Computed values

AuGeP in R3m; DFT-HSE06 (remark: doubtful); hole mass (harmonic mean over directions): 0.238 m_e
BiClO2Sn in #107; r2SCAN+rVV10; hole mass (harmonic mean over directions): 2.475 m_e